First-principles data

Within optB88-vdW, ordered YSc$_{0.5}$AlIn$_{1.5}$N$_4$ [Cmm2] (remark: doubtful: it includes the strain energy of another functional's geometry) is found to have an excess enthalpy over a mechanical mixture of Cmm2 Y$_2$Sc$_3$In$_3$N$_8$ and Cmm2 Y$_2$Al$_3$In$_3$N$_8$ of 138.7 meV atom⁻¹.